DFT results

Fe2BiSbO8 (space group Immm), +2.4% uniaxial strain along [100]
functional: PBEsol
net magnetic moment: 0.00 μB per atom